Simulation summary

SrAuP (P2₁3), (001)-oriented surface, 6.5 Å film by GGA-PBEsol -> ionization potential 3.6 eV